DFT results

formula; space group; case; functional; remark; result; expt.
hexagonal CrN; P63mc; -; r²SCAN; -; "crystal density 6.742 g cm⁻³; mean nearest-neighbour distance 1.973 Å; cell length a 5.439 Å; c-axis lattice parameter 5.076 Å; shortest interatomic distance involving Cr 1.971 Å"; CrN (fcc, Fm-3m): density = 6.14 g/cm³
tetragonal Co4TaCa2Si3; P-4m2; -; r²SCAN; -; "crystal density 6.290 g cm⁻³; mean nearest-neighbour distance 2.479 Å; cell length a 3.909 Å; c-axis lattice parameter 10.04 Å; average distance from the Co site to its first coordination shell 2.355 Å"; -
monoclinic C7H8Te; P21; -; r²SCAN+D3(BJ); -; "crystal density 2.004 g cm⁻³; mean nearest-neighbour distance 1.177 Å; cell length a 5.515 Å; lattice parameter b 4.849 Å; c-axis lattice parameter 13.72 Å; conventional-cell β 97.11 deg"; -
trigonal AlInPSb; P3m1; -; r²SCAN; -; "crystal density 4.448 g cm⁻³; mean nearest-neighbour distance 2.496 Å; cell length a 4.261 Å; c-axis lattice parameter 6.992 Å; avg. NN distance at the Al site (4 neighbors) 2.574 Å"; -
monoclinic NiGe2; C2/m; -; GGA-PBEsol; -; "crystal density 7.629 g cm⁻³; mean nearest-neighbour distance 2.422 Å; cell length a 8.331 Å; lattice parameter b 3.634 Å; c-axis lattice parameter 6.892 Å; conventional-cell β 121.7 deg"; -
tetragonal Al3Pt4Ti; P4/mmm; -; r²SCAN; -; "crystal density 12.81 g cm⁻³; mean nearest-neighbour distance 2.658 Å; cell length a 6.484 Å; c-axis lattice parameter 2.803 Å; avg. NN distance at the Pt site (8 neighbors) 2.687 Å"; -
orthorhombic Bi2CdMgNaK; Pmm2; -; HSE; -; "crystal density 5.351 g cm⁻³; mean nearest-neighbour distance 3.174 Å; cell length a 4.792 Å; lattice parameter b 4.790 Å; c-axis lattice parameter 8.338 Å; avg. NN distance at the K site (9 neighbors) 3.674 Å"; -
SiSn; P3m1; -; HSE; -; "crystal density 4.512 g cm⁻³; mean nearest-neighbour distance 2.597 Å; cell length a 4.240 Å; c-axis lattice parameter 34.71 Å; avg. NN distance at the Sn site (4 neighbors) 2.599 Å"; -
orthorhombic TiTl2BeTe4; Fmm2; -; r²SCAN; -; "crystal density 6.554 g cm⁻³; mean nearest-neighbour distance 2.725 Å; cell length a 12.18 Å; lattice parameter b 12.25 Å; c-axis lattice parameter 19.90 Å; avg. NN distance at the Ti site (4 neighbors) 2.626 Å"; -
Fe3Ru5; P2/m; -; GGA-PBEsol; -; "crystal density 11.31 g cm⁻³; mean nearest-neighbour distance 2.555 Å; cell length a 5.171 Å; lattice parameter b 3.690 Å; c-axis lattice parameter 5.177 Å; conventional-cell β 91.00 deg"; -
triclinic Ni9Nb4Ti2; P-1; -; r²SCAN; -; "crystal density 8.397 g cm⁻³; mean nearest-neighbour distance 2.505 Å; cell length a 5.967 Å; lattice parameter b 5.988 Å; c-axis lattice parameter 6.935 Å"; -
orthorhombic FeMn5; Cmmm; -; r²SCAN; doubtful: the run may have ended in a false, metastable or unconverged electronic or spin state; crystal density 6.153 g cm⁻³; -
tetragonal Na2O; I41/amd; -; r²SCAN; -; "crystal density 2.260 g cm⁻³; mean nearest-neighbour distance 2.235 Å; cell length a 7.522 Å; c-axis lattice parameter 3.219 Å; avg. NN distance at the Na site (2 neighbors) 2.235 Å"; Na2O (Fm-3m): density = 2.395 g/cm³
orthorhombic AlIrO4; Pmmm; Pmmm ordering, 0% unlike pairs; r²SCAN; -; "crystal density 7.894 g cm⁻³; mean nearest-neighbour distance 1.903 Å"; -
monoclinic BiCoCa2O6; C2/m; -; r²SCAN; -; "crystal density 6.188 g cm⁻³; mean nearest-neighbour distance 2.022 Å; cell length a 9.418 Å; lattice parameter b 5.496 Å; c-axis lattice parameter 5.573 Å; conventional-cell β 124.3 deg"; -
orthorhombic Au3Ba2Ge; Imm2; -; GGA-PBEsol; -; "crystal density 9.564 g cm⁻³; mean nearest-neighbour distance 2.867 Å; cell length a 4.577 Å; lattice parameter b 8.859 Å; c-axis lattice parameter 8.035 Å; avg. NN distance at the Au site (3 neighbors) 2.703 Å"; -
tetragonal Pt6ReCr; P4/mmm; -; GGA-PBEsol; -; "crystal density 19.83 g cm⁻³; mean nearest-neighbour distance 2.739 Å; cell length a 3.887 Å; c-axis lattice parameter 7.807 Å; avg. NN distance at the Re site (12 neighbors) 2.740 Å"; -
rhombohedral CoLaH6; R-3m; -; GGA-PBEsol; -; "crystal density 5.269 g cm⁻³; mean nearest-neighbour distance 1.643 Å; cell length a 4.494 Å; c-axis lattice parameter 11.02 Å; avg. NN distance at the Co site (6 neighbors) 1.524 Å"; -
tetragonal Au3Pd4Cr; I4/mmm; -; GGA-PBEsol; -; "crystal density 14.52 g cm⁻³; mean nearest-neighbour distance 2.743 Å; cell length a 3.984 Å; c-axis lattice parameter 15.39 Å; avg. NN distance at the Pd site (12 neighbors) 2.786 Å"; -
cubic Sn4Ag3Ni5Zr4; P-43m; -; r²SCAN; -; "crystal density 8.925 g cm⁻³; mean nearest-neighbour distance 2.752 Å; cell length a 6.472 Å; avg. NN distance at the Ni site (8 neighbors) 2.786 Å"; -
Ruddlesden–Popper Cd2K3F7; -; -; r²SCAN; -; "crystal density 3.724 g cm⁻³; mean nearest-neighbour distance 2.324 Å; cell length a 4.397 Å; c-axis lattice parameter 21.92 Å; avg. NN distance at the Cd site (6 neighbors) 2.200 Å"; -
BaFe2As4O14; C2/c; -; GGA-PBEsol; not the ground state; "crystal density 4.476 g cm⁻³; mean nearest-neighbour distance 1.771 Å; cell length a 10.99 Å; lattice parameter b 10.69 Å; c-axis lattice parameter 9.975 Å; conventional-cell β 101.9 deg"; -
tetragonal AlMg2LiSe4; I-4; -; HSE; -; "crystal density 3.354 g cm⁻³; mean nearest-neighbour distance 2.462 Å; cell length a 5.808 Å; c-axis lattice parameter 11.69 Å; avg. NN distance at the Mg site (4 neighbors) 2.580 Å"; -
tetragonal ZnNi2Hf; P4/mmm; -; r²SCAN; -; "crystal density 10.86 g cm⁻³; mean nearest-neighbour distance 2.596 Å; cell length a 3.119 Å; c-axis lattice parameter 5.677 Å; avg. NN distance at the Hf site (14 neighbors) 2.829 Å"; -
monoclinic C14H8O2; P21/c; -; r²SCAN+D3(BJ); -; "crystal density 1.470 g cm⁻³; mean nearest-neighbour distance 1.179 Å; avg. NN distance at the O site (2 neighbors) 1.374 Å"; -
tetragonal Ti2Sr2P2OF2; I4/mmm; -; r²SCAN; -; "crystal density 4.195 g cm⁻³; mean nearest-neighbour distance 2.343 Å; cell length a 4.000 Å; c-axis lattice parameter 19.14 Å; avg. NN distance at the P site (4 neighbors) 2.623 Å"; -
RbSiO; I4/mmm; -; r²SCAN; -; "crystal density 2.741 g cm⁻³; mean nearest-neighbour distance 2.044 Å; cell length a 4.153 Å; c-axis lattice parameter 18.20 Å; avg. NN distance at the Si site (2 neighbors) 2.153 Å"; -
trigonal GePt2S4Se2; P3m1; -; r²SCAN+rVV10; -; "crystal density 6.815 g cm⁻³; mean nearest-neighbour distance 2.437 Å; cell length a 3.565 Å; c-axis lattice parameter 16.58 Å; avg. NN distance at the Ge site (6 neighbors) 2.503 Å"; -
Mo2Re2FeCoGa2; P-4m2; -; GGA-PBEsol; -; "crystal density 12.57 g cm⁻³; mean nearest-neighbour distance 2.583 Å; cell length a 4.238 Å; c-axis lattice parameter 6.020 Å; avg. NN distance at the Re site (8 neighbors) 2.599 Å"; -
orthorhombic GaAlAg4; Pmc21; -; r²SCAN; -; "crystal density 8.772 g cm⁻³; mean nearest-neighbour distance 2.730 Å; cell length a 3.176 Å; lattice parameter b 9.240 Å; c-axis lattice parameter 6.815 Å; average distance from the Ag site to its first coordination shell 2.890 Å"; -
tetragonal POF; P41212; -; r²SCAN; -; "crystal density 2.311 g cm⁻³; mean nearest-neighbour distance 1.652 Å; cell length a 5.155 Å; c-axis lattice parameter 7.137 Å; avg. NN distance at the P site (6 neighbors) 2.294 Å"; -
cubic SnLi4Sc; F-43m; -; r²SCAN; -; "crystal density 2.943 g cm⁻³; mean nearest-neighbour distance 2.817 Å; cell length a 7.559 Å; avg. NN distance at the Li site (6 neighbors) 2.673 Å"; -